{"formula": "GeSiSe3", "sg": "P21/c", "xc": "DD-RSH-CAM", "calculated band gap energy Eg from DD-RSH-CAM [eV]": 2.36}
{"formula": "In2GeTe4", "sg": "I-4", "xc": "HSE06 with spin-orbit coupling where it matters, at 300 K", "HSE06 density-of-states hole mass mdh [m₀]": 1.65}
{"formula": "Zr15O32Te", "sg": "P1", "xc": "r²SCAN", "shear modulus [GPa]": 88, "Young modulus [GPa]": 230}
{"formula": "BeAl2SiN4", "sg": "Pc", "xc": "r²SCAN", "average volume per atom [A^3/atom]": 9.3}